First-principles data

| Compound | System | Method | E_rel (As site, GaAs interior, main interface site = 0) [eV] | Energy with respect to the main interfacial site when substituting for arsenic in the fourth atomic layer of GaAs [eV] | Impurity energy on the As sublattice in the first atomic plane of Al0.25Ga0.75As, referenced to the principal interfacial site [eV] | E_rel (As site, Al0.25Ga0.75As interior, main interface site = 0) [eV] |
|---|---|---|---|---|---|---|
| C in place of As at the interface of Al0.25Ga0.75As on GaAs(001) | 1.56×10¹⁴ per cm² | HSE06 hybrid DFT | 0.11 | 0.13 | 0.00 | 0.04 |